Within r2SCAN+rVV10, CsICl2 (R-3m) is found to have a principal component of the electric field gradient at the iodine nucleus of 176.03 10²¹ V/m², an I quadrupolar asymmetry parameter η_Q of 0.00 and a highest pure quadrupole resonance frequency of iodine-127 of 878.5 MHz.
α-TeI (P-1) was studied in r2SCAN+D4, where its principal component of the electric field gradient at the iodine nucleus equals 104.54 10²¹ V/m², its I quadrupolar asymmetry parameter η_Q equals 0.04 and its highest pure quadrupole resonance frequency of iodine-127 equals 521.5 MHz.
Within DFT (r2SCAN), Cl6 I1 Ta1 (No. 5) is found to have a principal component of the electric field gradient at the iodine nucleus of 192.69 10²¹ V/m², an I quadrupolar asymmetry parameter η_Q of 0.00 and a highest pure quadrupole resonance frequency of iodine-127 of 961.7 MHz.
Al1 I3 (No. 14) was studied in r2SCAN+rVV10, where its principal component of the electric field gradient at the iodine nucleus equals 52.29 10²¹ V/m², its I quadrupolar asymmetry parameter η_Q equals 0.02 and its highest pure quadrupole resonance frequency of iodine-127 equals 260.9 MHz.